{"formula": "Zr4ScB4C3", "sg": "P3m1", "xc": "r2SCAN", "total magnetic moment per atom [μB per atom]": 0.00}
{"formula": "NbTiO4", "sg": "P21", "xc": "r2SCAN+U", "total magnetic moment per atom [μB per atom]": 0.17}
{"formula": "PdTe4", "sg": "Pmna", "xc": "r2SCAN+rVV10", "total magnetic moment per atom [μB per atom]": 0.00}
{"formula": "B3N2", "sg": "I-43d", "xc": "HSE06", "total magnetic moment per atom [μB per atom]": 0.00}
{"formula": "WVAlO6", "sg": "Pbcn", "xc": "r2SCAN+U", "total magnetic moment per atom [μB per atom]": 0.00}
{"formula": "D03 W3Ta", "xc": "r2SCAN", "total magnetic moment per atom [μB per atom]": 0.00}
{"formula": "AlSb", "sg": "Pbam", "xc": "r2SCAN+rVV10", "total magnetic moment per atom [μB per atom]": 0.00}
{"formula": "Pt4SrAs6", "sg": "R-3", "xc": "HSE06", "total magnetic moment per atom [μB per atom]": 0.00}
{"formula": "Cd2PrNaS4", "sg": "P-3m1", "xc": "r2SCAN", "remark": "4f moments left out", "total magnetic moment per atom [μB per atom]": 0.00}
{"formula": "MnNi2Cl6", "sg": "P-3m1", "xc": "r2SCAN+U+rVV10", "remark": "the magnetic order is undecided", "total magnetic moment per atom [μB per atom]": 0.00}
{"formula": "Al6Mn3C2", "sg": "C2", "xc": "r2SCAN", "total magnetic moment per atom [μB per atom]": 0.00}
{"formula": "Al3ThC3", "sg": "P63/mmc", "xc": "r2SCAN", "total magnetic moment per atom [μB per atom]": 0.00}
{"formula": "ordered In0.5Ga0.5P", "sg": "Pmn21", "xc": "r2SCAN+rVV10", "total magnetic moment per atom [μB per atom]": 0.00}
{"formula": "K5MnZrNbO5F6", "sg": "P-421m", "xc": "r2SCAN+rVV10", "total magnetic moment per atom [μB per atom]": 0.00}
{"formula": "Cu5Zn4Al", "sg": "P4/mmm", "xc": "r2SCAN", "total magnetic moment per atom [μB per atom]": 0.00}
{"formula": "HfZrVTe2", "sg": "I4mm", "xc": "r2SCAN+D4", "total magnetic moment per atom [μB per atom]": 0.00}
{"formula": "K3In13As10", "sg": "R3m", "xc": "r2SCAN+rVV10", "total magnetic moment per atom [μB per atom]": 0.00}
{"formula": "Au5V4N3", "sg": "P-6m2", "xc": "r2SCAN", "total magnetic moment per atom [μB per atom]": 0.00}
{"formula": "Tc4ZrSc", "sg": "F-43m", "xc": "r2SCAN", "total magnetic moment per atom [μB per atom]": 0.00}
{"formula": "Os2Pa", "sg": "C2221", "xc": "r2SCAN", "total magnetic moment per atom [μB per atom]": 0.00}
{"formula": "KTlPb", "sg": "P4/nmm", "xc": "r2SCAN", "total magnetic moment per atom [μB per atom]": 0.00}
{"formula": "CoBe2Al4", "sg": "Cmcm", "xc": "r2SCAN", "total magnetic moment per atom [μB per atom]": 0.00}
{"formula": "cuprite Cu2O", "xc": "r2SCAN+U", "total magnetic moment per atom [μB per atom]": 0.00}
{"formula": "K2Cu3Se2Br", "sg": "R-3m", "xc": "r2SCAN+rVV10", "total magnetic moment per atom [μB per atom]": 0.00}
{"formula": "Y2LaC4", "sg": "C2/m", "xc": "vdW-DF3-opt2", "total magnetic moment per atom [μB per atom]": 0.00}
{"formula": "ordered PdSb0.25As0.75", "sg": "P-6m2", "xc": "PBEsol", "total magnetic moment per atom [μB per atom]": 0.00}
{"formula": "ordered CdTe0.75S0.25", "sg": "Pmm2", "xc": "r2SCAN+rVV10", "total magnetic moment per atom [μB per atom]": 0.00}
{"formula": "CuLuO2", "sg": "P63/mmc", "xc": "r2SCAN", "total magnetic moment per atom [μB per atom]": 0.00}
{"formula": "MgScS2", "sg": "Fd-3m", "xc": "r2SCAN+rVV10", "total magnetic moment per atom [μB per atom]": 0.00}
{"formula": "W2Sn3O9", "sg": "P63/m", "xc": "r2SCAN", "total magnetic moment per atom [μB per atom]": 0.00}
{"formula": "AgAuGa2S4", "sg": "Pbam", "xc": "r2SCANh", "total magnetic moment per atom [μB per atom]": 0.00}
{"formula": "Ti2MnNi5O12", "sg": "P1", "xc": "r2SCANh", "remark": "the magnetic order is undecided", "total magnetic moment per atom [μB per atom]": 0.00}